Computed values

1. tetragonal HfZnIn₂ [P4/mmm, No. 123]: r2SCAN softest optical mode frequency at q = 0 (negative if unstable) 104.8 cm-1
2. orthorhombic V₅Ni [Cmmm, No. 65], pressurized to 4.5 GPa: r2SCAN DOS near EF (about ±0.2 eV) 1.144 states/eV per atom
3. trigonal SrMg₇O₈ [P3m1, No. 156]: MACE-MPA-0+D3(BJ) (machine-learned potential) ΔEf -2.78 eV/atom
4. WMoPt4 [P4/mmm]: r2SCAN unit-cell edge length a 2.767 Å, c-axis lattice parameter 11.97 Å, calculated density 19.20 g/cc, mean NN distance 2.732 Å, average distance d_avg from W to the 12 nearest atoms 2.743 Å